Simulation summary

| formula | symmetry | system | theory | remark | result |
|---|---|---|---|---|---|
| AlInN2 | Pmm2 | - | PET-OMAD-S (machine-learned potential) | - | arithmetic mean of the Voigt and Reuss shear moduli 71.73 GPa; Hill Young's modulus E_H 187.5 GPa; Poisson's ratio (Hill) 0.307; empirical-model Hv 10.83 GPa; v_L (polycrystal) 6.844 km/s; transverse sound velocity v_t of the polycrystalline aggregate 3.609 km/s |
| Al2CuPd | Fm-3m | - | HSE | - | computed band gap 0.0 eV |
| Cd4ZnS4Te | Imm2 | - | r²SCAN | - | formation enthalpy -0.8 eV per atom |
| Ru3TaZn2 | P4/mmm | - | MACE-MPA-0 (machine-learned potential) | - | largest normal-mode wavenumber at the simulation cell's Brillouin-zone center 223.5 cm^-1 |
| LiNbRhIn | F-43m | - | PET-MAD-S 1.6+D3(BJ) (machine-learned potential) | - | min. optical phonon freq. at Γ (imag. as negative) 183.5 cm^-1; orientation-averaged phonon thermal conductivity at 300 K 9.899 W/(m K); lattice thermal conductivity (κ_xx + κ_yy + κ_zz)/3 at 300 K with one isotope per element 9.928 W/(m K) |
| Ge12Si3Sn | P3m1 | - | r²SCAN | - | formation enthalpy 0.0 eV per atom |
| MoPt3 | P4/mmm | - | r²SCAN | - | single-crystal elastic constant C13 206.7 GPa; single-crystal elastic constant C33 412.3 GPa; single-crystal elastic constant C44 101.8 GPa; Poisson's ratio (Hill) 0.326; v_L (polycrystal) 4.777 km/s; transverse sound velocity v_t of the polycrystalline aggregate 2.429 km/s |
| BiCl6MgTl | P312 | +1.2% biaxial strain in the (11-20) plane | r²SCAN | - | volume 32 Å^3/atom |
| FeSbV | F-43m | -2.4% biaxial strain in the (001) plane | GGA-PBEsol | without LO-TO splitting | highest Γ-point phonon frequency 300 cm^-1 |
| HgSSeZn | R3m | - | Stillinger-Weber (force field) | - | bulk modulus B_0 68 GPa |
| AsBe2Ge2P3 | C2 | - | mBEEF | - | volume 18 Å^3/atom |
| IMgSbSe2 | C2/m | - | MACE-MPA-0 (machine-learned potential) | without LO-TO splitting | highest Γ-point phonon frequency 233 cm^-1 |
| Ir3W | Pm-3m | - | r²SCAN | - | λ_e-ph 0.533; electron mean free path (EMFP) at 300 K 5.125 nm |
| AgI4Rb3 | Cmmm | - | PET-OMat-S (machine-learned potential) | - | bulk modulus B_0 6 GPa |
| Al2Te5 | I4/m | - | r²SCAN | - | ρ_calc 4.940 g/cm³; average nearest-neighbor distance 2.705 angstrom; unit cell dimension a 8.205 angstrom; c 6.910 angstrom; average of the 4 shortest interatomic distances from the Al site 2.648 angstrom |
| AgInNi4 | Cmmm | - | LDA (VWN) | - | average DOS within approximately ±0.2 eV of the Fermi level 1.233 states/eV per atom |
| N2Sr | I4/mmm | - | vdW-DF-C09 | - | ρλ figure of merit for basal-plane transport 14.54 10⁻¹⁶ Ω m²; c-axis resistivity scaling figure of merit (ρ_0λ) 6.965 10⁻¹⁶ Ω m² |
| AgHgO4P | Pc | - | GGA-PBEsol | without LO-TO splitting | highest Γ-point phonon frequency 1035 cm^-1 |
| Al3Ni2Rh | P4/mmm | - | GGA-PBEsol | - | room-temperature resistivity 8 μΩ-cm |
| Ni2PbSc | Fm-3m | - | r²SCAN | without LO-TO splitting | highest Γ-point phonon frequency 223 cm^-1 |
| Br2LiRb | R-3m | - | GW (G0W0 from r2SCAN) | - | computed minimum direct energy gap 6.749 eV |
| Cu2InAlSe4 | I-4 | - | HSE | - | volume 23 Å^3/atom |
| Sr4GeSI2 | P2/m | - | optB88-vdW | - | formation enthalpy -1.7 eV per atom |
| Ba2CuSi | R3m | - | PET-OMAD-S (machine-learned potential) | - | formation enthalpy -0.3 eV per atom |